Simulation summary

1. In4AlP3As2 (Imm2): PET-OMAD-S (machine-learned potential) bulk modulus 63 GPa
2. ScPdSn (P-62m), +2% uniaxial strain along [0001]: DFT (r2SCAN) lattice constant a 7.463 Å, lattice constant c 3.660 Å, density 7.620 g/cm³, mean distance to the nearest neighbour 2.804 Å, shortest distance from Pd to its first shell of neighbours 2.736 Å, longest distance from Pd to its first shell of neighbours 2.941 Å [measured: unstrained ScPdSn (Fe2P type, P-62m): a = 7.471, c = 3.62 Å]